formula & space group & system & method & remark & result \\
\hline
hydroxylated α-cristobalite SiO2(101) (single silanols, 4.9 OH/nm²) & - & band of the antisymmetric Si-O stretch of O bonded to La and two Si (one mode per cell) at the reacting site after the step La-O-H* + HfCl4 → La-O-HfCl3* + HCl (earlier: LaCp3 binds at O-H and loses Cp as CpH, then H2O replaces the grafted group's Cp with OH, releasing CpH (twice)), 1.6 nm² cell & r2SCAN+rVV10 & such values missed their lab check in r2SCAN+rVV10; the product may have lower forms & harmonic wavenumber 1064 cm-1; harmonic wavenumber with D in place of H 1060 cm-1 \\
β-Si3N4(0001) with 6.0 NH2 and 6.0 NH per nm² & - & band of the antisymmetric Si-N stretch of N bonded to Hf and two Si (one mode per cell) at the reacting site before the step N-HfCl2(NH2)* + NH3 → N-HfCl(NH2)2* + HCl (earlier: HfCl4 binds at N-H and loses Cl as HCl, then NH3 replaces the grafted group's Cl with NH2, releasing HCl), 1.5 nm² cell & rev-vdW-DF2 & such values missed their lab check in r2SCAN+rVV10 & harmonic wavenumber 1034 cm-1 \\
InGaZnO4 (amorphous, surface OH: 6.9 nm⁻²) & - & band of the antisymmetric deformation of CH3 bonded to Ga (2 modes per cell) at the reacting site after the step O-GaMe2* + H2O → O-GaMe(OH)* + CH4 (earlier: GaMe3 binds at O-H and loses Me as CH4), 1.2 nm² cell & PBEsol & such values missed their lab check in r2SCAN+rVV10; one small patch, and a learned potential made the glass; the product may have lower forms & harmonic wavenumber (intensity-weighted mean) 1383 cm-1 \\
ferroelectric orthorhombic HfO2 & - & carbon atom occupying an oxygen lattice site neighboring a tantalum atom occupying a hafnium lattice site (CO–TaHf), charge -3, at a 4-fold site of O, C1 symmetry, local vibrational mode: the only one, mainly a stretch of Ta-C & r2SCAN & its lab check passed, but had no case like this & harmonic wavenumber 868 cm-1; harmonic wavenumber (¹³C in place of ¹²C at the defect's C) 840 cm-1 \\
AlN(10-10) with NH2 and H coadsorbed one per site on all first-layer Al and N atoms respectively & - & band of the N-C stretch of CH2 bonded to C and N (mixed with the N-C stretch of CH3 bonded to N; 2 modes per cell) at the reacting site after the step N-H* + Hf(NEtMe)4 → N-Hf(NEtMe)3* + HNEtMe, 0.9 nm² cell & rev-vdW-DF2 & the product may have lower forms & harmonic wavenumber (intensity-weighted mean) 1129 cm-1 \\
hydroxylated α-Al2O3(0001) with a bridging OH density of 15.3 nm⁻² & - & band of the bend of OH bonded to two Al and Ru (the lower in wavenumber of 2 such; one mode per cell) at the reacting site after the step Ru(dmbd)(CO)3 → Ru(dmbd)(CO)2* + CO (dmbd = 2,3-dimethylbutadiene), 1.4 nm² cell & PBEsol & such values missed their lab check in r2SCAN+rVV10; the product may have lower forms & harmonic wavenumber 822 cm-1 \\
bare Ru(0001) & - & band of the twist of CH2 bonded to C and three Ru (mixed with the rock of CH3 bonded to C; 2 modes per cell) at the reacting site after the step ZnEt* → Zn* + Et* (earlier: ZnEt2 dissociates at its bond to Et), 1.0 nm² cell & rev-vdW-DF2 & such values missed their lab check in r2SCAN+rVV10; the product may have lower forms & harmonic wavenumber (intensity-weighted mean) 1323 cm-1 \\
bare GaN(10-10) & - & gain peak (mostly the umbrella of CH3 bonded to Si) in the infrared difference spectrum (after less before, reacting groups only, field normal to the surface, 20 cm-1 line width) of the step SiMe3(NMe2) → SiMe3* + NMe2*, 1.0 nm² cell & r2SCAN+rVV10 & the product may have lower forms & harmonic wavenumber 1268 cm-1 \\
adsorbate-free Mo(110) & - & band of the up-and-down vibration of H bonded to three Mo (mixed with the in-plane vibration of H bonded to three Mo; one mode per cell) at the reacting site after the step NMe2* → MeN=CH2* + H* (earlier: NMe2 is adsorbed alone), 1.1 nm² cell & PBEsol & such values missed their lab check in r2SCAN+rVV10; the product may have lower forms & harmonic wavenumber 1235 cm-1 \\
otherwise H-covered Si(110) & - & band of the antisymmetric C-H stretch of CH3 bonded to Ge (2 modes per cell) at the reacting site before the step CH3* + H* → CH4(g) (at two bonded surface atoms (Ge-CH3 and Ge-H)), 1.3 nm² cell & rev-vdW-DF2 & - & harmonic wavenumber (intensity-weighted mean) 3044 cm-1 \\
Ge(100)-(2×1), with one SH and one H on each dimer, and every SH on the same side of the row & - & band of the Mo-O stretch of O bonded to Mo (the higher in wavenumber of 2 such; one mode per cell) at the reacting site after the step S-H* + MoO2Cl2 → S-MoO2Cl* + HCl, 1.3 nm² cell & PBEsol & the product may have lower forms & harmonic wavenumber 991 cm-1 \\
monoclinic ZrO2 & #14 & gallium atom occupying a zirconium lattice site neighboring a nitrogen atom occupying an oxygen lattice site (GaZr–NO), charge +3, at a 3-fold site of O, C1 symmetry, local vibrational mode: the highest of 2, mainly a stretch of O-N & HSE06 at r2SCAN's lattice & its lab check passed, but had no case like this & harmonic wavenumber 1330 cm-1 \\